Calculations on the gas-phase ion-pair formation e⁻ + BMe2(Me-amd) → BMe(Me-amd)⁺ + CH3⁻ + e⁻ (Me-amd: N,N'-dimethylacetamidinato) with CCSD(T)//ωB97X-D3(BJ) (remark: not checked against measurements) yield a thermochemical threshold at 0 K of 8.52 eV.
Calculations on Me-amd⁻ formation by DEA to gaseous Pd(OH)(Me-amd), with Pd(OH) as the neutral co-fragment (Me-amd: N,N'-dimethylacetamidinato) with PBE0-D3(BJ)//ωB97X-D3(BJ) (remark: not checked against measurements) yield a thermochemical threshold at 0 K of 1.14 eV.
With CCSD(T)//ωB97X-D3(BJ), we obtain for the Cl⁻ + NbCl4(NH3)⁺ ion-pair channel of gas-phase NbCl5(NH3) under electron impact (remark: not checked against measurements) a thermochemical threshold at 0 K of 6.78 eV.
With ωB97M-V//ωB97X-D3(BJ), we obtain for the gas-phase ion-pair formation e⁻ + YCl2(NHtBu) → YCl(NHtBu)⁺ (rearranged) + Cl⁻ + e⁻ (remark: not checked against measurements) a thermochemical threshold at 0 K of 7.36 eV.
With B2GP-PLYP-D3(BJ)//ωB97X-D3(BJ), we obtain for the gas-phase dissociative ionization e⁻ + SbMe2(NHtBu) → SbMe2⁺ + NHtBu + 2 e⁻ (remark: not checked against measurements) a thermochemical threshold at 0 K of 10.03 eV.
Calculations on the gas-phase dissociative electron attachment e⁻ + Ti(OMe)4(SMe2) → Ti(OMe)3(SMe2) + OCH3⁻ with PBE0-D3(BJ)//ωB97X-D3(BJ) (remark: not checked against measurements) yield a thermochemical threshold at 0 K of 2.37 eV.
With CCSD(T)//ωB97X-D3(BJ), we obtain for the gas-phase dissociative ionization e⁻ + InF3(NCMe) → InF2(NCMe) + F⁺ + 2 e⁻ (NCMe: acetonitrile) (remark: not checked against measurements) a thermochemical threshold at 0 K of 22.21 eV.
Calculations on the gas-phase dissociative electron attachment e⁻ + Ti(MeCp)H3 → Ti(MeCp)H2 + H⁻ with r²SCAN-D4//ωB97X-D3(BJ) (remark: not checked against measurements) yield a thermochemical threshold at 0 K of 1.84 eV.
Calculations on the gas-phase DEA channel Cr(CO)5(PF3) + e⁻ → Cr(CO)4(PF3)⁻ + CO with r²SCAN-D4//ωB97X-D3(BJ) (remark: not checked against measurements) yield a thermochemical threshold at 0 K of -0.57 eV.
Calculations on the gas-phase dissociative electron attachment e⁻ + PH(NEt2)2 → PH(NEt2) + NEt2⁻ with r²SCAN-D4//ωB97X-D3(BJ) (remark: not checked against measurements) yield a thermochemical threshold at 0 K of 1.84 eV.
Calculations on the gas-phase dissociative ionization e⁻ + MgCp(OSiMe3) → Mg(OSiMe3) + Cp⁺ + 2 e⁻ with B2GP-PLYP-D3(BJ)//ωB97X-D3(BJ) (remark: not checked against measurements) yield a thermochemical threshold at 0 K of 11.74 eV.
With PBE0-D3(BJ)//ωB97X-D3(BJ), we obtain for the gas-phase DEA channel Mn(CF3)(CO)4 + e⁻ → Mn(CF3)(CO)3⁻ + CO (remark: not checked against measurements; the double hybrid and the other functionals disagree) a thermochemical threshold at 0 K of -0.77 eV.
With PBE0-D3(BJ)//ωB97X-D3(BJ), we obtain for the gas-phase ion-pair formation e⁻ + Pd(NH2)(hfac) → Pd(hfac)⁺ + NH2⁻ + e⁻ (hfac: hexafluoroacetylacetonato) (remark: not checked against measurements) a thermochemical threshold at 0 K of 10.18 eV.
Calculations on the gas-phase dissociative ionization e⁻ + NbPhCl4 → NbPhCl3 + Cl⁺ + 2 e⁻ with PBE0-D3(BJ)//ωB97X-D3(BJ) (remark: not checked against measurements) yield a thermochemical threshold at 0 K of 16.09 eV.
With r²SCAN-D4//ωB97X-D3(BJ), we obtain for the gas-phase dissociative electron attachment e⁻ + TeCl(NEt2) → Te(NEt2) + Cl⁻ (remark: not checked against measurements) a thermochemical threshold at 0 K of -0.85 eV.
With r²SCAN-D4//ωB97X-D3(BJ), we obtain for the gas-phase dissociative ionization e⁻ + ScCp2Br → ScCp2⁺ + Br + 2 e⁻ (remark: not checked against measurements) a thermochemical threshold at 0 K of 9.61 eV.
With ωB97M-V//ωB97X-D3(BJ), we obtain for the gas-phase ion-pair formation e⁻ + CoF(iPr-amd) → Co(iPr-amd)⁺ + F⁻ + e⁻ (iPr-amd: N,N'-diisopropylacetamidinato) (remark: not checked against measurements) a thermochemical threshold at 0 K of 8.14 eV.
Calculations on the gas-phase dissociative electron attachment e⁻ + YH(tBu)2 → Y(tBu)2 + H⁻ with r²SCAN-D4//ωB97X-D3(BJ) (remark: not checked against measurements) yield a thermochemical threshold at 0 K of 2.26 eV.
With r²SCAN-D4//ωB97X-D3(BJ), we obtain for the gas-phase dissociative electron attachment e⁻ + Nb(O)H(OiPr)2 → NbO(OiPr)2 + H⁻ (remark: not checked against measurements) a thermochemical threshold at 0 K of 2.43 eV.
With r²SCAN-D4//ωB97X-D3(BJ), we obtain for the gas-phase dissociative electron attachment e⁻ + Ir(iPr-amd)(C2H4) → Ir(C2H4) + iPr-amd⁻ (iPr-amd: N,N'-diisopropylacetamidinato) (remark: not checked against measurements) a thermochemical threshold at 0 K of 1.91 eV.
With CCSD(T)//ωB97X-D3(BJ), we obtain for the gas-phase dissociative ionization e⁻ + GaF3(NHMe2) → GaF2(NHMe2) + F⁺ + 2 e⁻ (remark: not checked against measurements) a thermochemical threshold at 0 K of 23.15 eV.
With B2GP-PLYP-D3(BJ)//ωB97X-D3(BJ), we obtain for the gas-phase ion-pair formation e⁻ + SiH(NMe2) → SiH⁻ + NMe2⁺ (rearranged) + e⁻ (remark: not checked against measurements) a thermochemical threshold at 0 K of 8.66 eV.
With PBE0-D3(BJ)//ωB97X-D3(BJ), we obtain for the gas-phase ion-pair formation e⁻ + Ir(NMe2) → Ir⁻ + NMe2⁺ (rearranged) + e⁻ (remark: not checked against measurements) a thermochemical threshold at 0 K of 7.20 eV.
With CCSD(T)//ωB97X-D3(BJ), we obtain for the gas-phase dissociative electron attachment e⁻ + Mo(NtBu)(NH2) → Mo(NH2)⁻ + NtBu (remark: not checked against measurements) a thermochemical threshold at 0 K of 4.30 eV.
With CCSD(T)//ωB97X-D3(BJ), we obtain for the gas-phase dissociative electron attachment e⁻ + AlMe2(CH2Ph) → AlMe(CH2Ph)⁻ + CH3 (remark: not checked against measurements) a thermochemical threshold at 0 K of 2.24 eV.
Calculations on the gas-phase dissociative electron attachment e⁻ + YCl2(OtBu) → YCl(OtBu)⁻ + Cl with B2GP-PLYP-D3(BJ)//ωB97X-D3(BJ) (remark: not checked against measurements) yield a thermochemical threshold at 0 K of 4.15 eV.
Calculations on the gas-phase dissociative ionization e⁻ + SnH3(hmds) → SnH2(hmds)⁺ + H + 2 e⁻ (hmds: bis(trimethylsilyl)amido) with B2GP-PLYP-D3(BJ)//ωB97X-D3(BJ) (remark: not checked against measurements) yield a thermochemical threshold at 0 K of 9.55 eV.
Calculations on the gas-phase dissociative electron attachment e⁻ + VH(OEt)3 → VH(OEt)2⁻ + OEt with PBE0-D3(BJ)//ωB97X-D3(BJ) (remark: not checked against measurements; a structure keeps a stray imaginary mode) yield a thermochemical threshold at 0 K of 2.46 eV.
With CCSD(T)//ωB97X-D3(BJ), we obtain for the gas-phase ion-pair formation e⁻ + AlH(NMe2)2 → AlH(NMe2)⁻ + NMe2⁺ (rearranged) + e⁻ (remark: not checked against measurements) a thermochemical threshold at 0 K of 8.60 eV.
Calculations on the gas-phase ion-pair formation e⁻ + LaH(tBu)2 → LaH(tBu)⁺ (rearranged) + tBu⁻ + e⁻ with ωB97M-V//ωB97X-D3(BJ) (remark: not checked against measurements) yield a thermochemical threshold at 0 K of 7.39 eV.
Calculations on the gas-phase dissociative ionization e⁻ + CoCp(PF3) → Co(PF3) + Cp⁺ + 2 e⁻ with B2GP-PLYP-D3(BJ)//ωB97X-D3(BJ) (remark: not checked against measurements) yield a thermochemical threshold at 0 K of 11.68 eV.
Calculations on the gas-phase ion-pair formation e⁻ + Ni(OH)(iPr-amd) → Ni(OH)⁻ + iPr-amd⁺ (rearranged) + e⁻ (iPr-amd: N,N'-diisopropylacetamidinato) with B2GP-PLYP-D3(BJ)//ωB97X-D3(BJ) (remark: not checked against measurements; a ground state's spin is unsure) yield a thermochemical threshold at 0 K of 8.52 eV.